compound, case, theory, "Ge-Si distance at the transition state (a bond that the reaction forms, shorter of two) [Å]", "Ge-Si distance at the transition state (a bond that the reaction forms, longer of two) [Å]", Ge-Ge distance at the transition state (a bond that the reaction breaks) [Å], lower bound on the transition state's imaginary frequency [cm-1]
clean Si(001)-2x1 with its in-plane lattice constant changed by −3.0%, "reaction Ge2H6(g) → GeH3* + GeH3* (dissociative adsorption; the two halves go to facing atoms of two dimer rows) at whichever two nearby dimer atoms give the lowest path (bare Si and bare Si), 2.22 nm² simulation cell", r2SCAN+rVV10, 2.81, 3.00, 2.58, 119